{"compound": "orthorhombic K₂PtAs₂", "space_group": "No. 63", "system": "element: Pt", "method": "r2SCAN, harmonic", "RMS displacement of Pt along one axis at 298 K (r2SCAN) [Å]": 0.156}